Calculated properties

Q: What does r²SCAN give for the (110) twin boundary in m-ZrO₂ (remark: a lower structure may exist)?
A: The shortest O-O distance is 2.50 Å, the shortest O-Zr distance is 2.02 Å and the shortest Zr-Zr distance is 3.32 Å.